HISS predicts that an O dangling bond (backed by one Si) near the interface of SiO2 on the polar faces of 4H-SiC (3.3 Å into the amorphous SiO2 from interface 1, the Si face, (0001), of 4H-SiC against SiO2, total charge +1, reaction: among the atoms of O-H + H on an anion, a step that breaks Si-C, O-H and O-H and forms C-H and O-H) (remark: one path at one site in one model; a more direct path may be much lower; an end point may not be fully relaxed; more than one step, with one saddle converged; the same calculation in HSE06 missed its lab check) has an E_TS (ref. neutral dangling bond + H2(g) + h⁺ at the 4H-SiC VBM) of -3.26 eV.